Computed values

| Crystal | Symmetry | Case | Method | Distance between Ni and its nearest O neighbour [Å] | Spring constant for stretching between nickel and the closest oxygen atom [eV/Å²] | Distance from Ni to each of its 2nd to 4th closest O neighbours [Å] | Radial force constant kr between Ni and each of the 2nd to 4th closest neighbouring O atoms [eV/Å²] | Distance from Ni to each of its 5th through 6th closest O neighbors [Å] | Ni–O stretching force constant for the 5th to 6th nearest O atoms [eV/Å²] |
|---|---|---|---|---|---|---|---|---|---|
| beta-Ga2O3 | C2/m | Ni on Ga's site, octahedral Ga site, charge +1 | DFT-r2SCAN | 1.88 | 8.2 | 1.90 | 7.3 | 1.94 | 4.9 |